With r²SCAN with HSE06 band edges, we obtain for interstitial Ba in BaTi2F10 [C2/c] (in the growth that favours it most) (remark: further charges may be stable) a formation energy with Fermi level in mid gap of -0.22 eV.

Calculations on a Mg atom occupying an Al lattice site (Mg_Al) in GaAl2As3 (gallium aluminum arsenide) [Cc, No. 9] (Wyckoff position 4a at (0.5, 0.08, 0.5), chemical potentials most favourable to the defect) with r²SCAN with HSE06 band edges yield a formation energy with Fermi level in mid gap of 0.32 eV.